Computed values

When LaPd4Hg in F-43m is calculated with revTPSS, the heat of formation is -0.64 eV atom⁻¹.